DFT results

## ordered Hf$_{0.5}$Zr$_{0.5}$O$_{2}$ (Pc), hafnium-site cobalt (Co$_\text{Hf}$), total magnetic moment 4 μB for q = -1 and 3 μB for q = -2
DD-r2SCAN results
remark: such values missed their lab check
full width at half maximum of the emission band at 0 K for electron capture at charge -1: 0.58 eV

## interfacial Al in the Cu(111)/two-layer graphene coincidence supercell, substituting on the most compressed Cu site, one solute atom per 0.66 nm², matched at 12:13 surface cells, rotated by 16.1°, graphene strained by -1.5% and -1.5%
r2SCAN+rVV10 results
remark: not checked against measurements; an idealized interface, with no sites tried inside the graphene
energy of the segregated solute minus that of the solute on a substitutional site in bulk Cu: 0.09 eV

## methyl-terminated amorphous SiO$_{2}$ with residual OH (2.8 Si-CH$_{3}$ and 1.4 OH per nm²), a model of SiOCH, reaction O-[C3H9Si]* + Ir(acac)3 → O-Ir(acac)2* + [C3H9Si]acac (Ir(acac)3 = tris(acetylacetonato)iridium) at a full inhibitor layer of (dimethylamino)trimethylsilane (bound by SiMe3(NMe2) + H* → SiC3H9* + C2H7N; 0.7 per nm²), in-plane cell area 1.45 nm²
r2SCAN+rVV10 results
remark: not checked against measurements; crowded by its periodic images; from a constrained structure, not a true saddle; one patch of a glass that a learned potential made; the slab may have a lower form
activation barrier from the adsorbed state: 4.14 eV

## gas-phase reaction GaMe2(OiPr) + NH3 → GaMe(NH2)(OiPr) + CH4
PBE0-D3(BJ) results
remark: not checked against measurements; the barrier from the reactants' complex may be much higher
enthalpy of activation at 298 K (one step, relative to separated reactants): 76.7 kJ mol⁻¹
activation entropy ΔS‡ at 298 K and 1 bar, elementary step, referenced to the isolated reactants: -158 J/(mol K)